At the a mean-field microkinetic model on optB88-vdW//rev-vdW-DF2 (worse than guessing on published processes) level, two-step thermal ALD of Rh on Rh(111), with a RhH(CO)4 dose followed by a 1,3-cyclohexadiene dose (doses: 10 Pa for 2 s then 100 Pa for 10 s, with 5 s purges, chd: 1,3-cyclohexadiene) (remark: this model missed its lab check; the model has no sink for the precursor's carbon, so any that stays limits growth) shows a T_min of the ALD window (scan range 50–400 °C) of 50 °C.
At the a mean-field microkinetic model on rev-vdW-DF2 (worse than guessing on published processes) level, the Cp2MoH2/O3/H2 thermal ALD process for Mo on Mo(321) (doses: 10 Pa for 2 s then 100 Pa for 10 s then 100 Pa for 10 s, with 5 s purges) (remark: this model missed its lab check; every site acts as a step edge in the model; the precursor already loosens a ligand as it lands; the model has no sink for the precursor's carbon, so any that stays limits growth; saturation is unsure, as dense layers rebuild the surface; rests on which adsorbates are assumed to crowd each other; the precursor may go on decomposing, so the real window may end far lower; the film may be impure; by-products leave only because the model's crowding weakens their binding) shows a T_min of the ALD window (scan range 50–400 °C) of 300 °C.